tetragonal Fe2B, at 4 GPa by r2SCAN+rVV10 => net magnetic moment 1.5 μB per atom [measured: Fe2B (I4/mcm) at ambient pressure: saturation moment per atom = 1.27 μB (0 K, absolute saturation)]
wurtzite AlAs (P63mc), at 1 GPa by HSE06 => theoretical band gap 2.4 eV [measured: AlAs (phase not stated) at ambient pressure: band gap = 2.2 eV (at 0 or 4 K)]
Zr2N2Te (P63/mmc), -1% biaxial strain in the (0001) plane by PET-MAD-S 1.6 (machine-learned potential) (remark: without LO-TO splitting) => highest zone-center phonon frequency 586 cm⁻¹
Ag3Rh3Mo2 (Amm2) by r2SCAN => density of states within about 0.2 eV of the Fermi level 0.877 states/eV per atom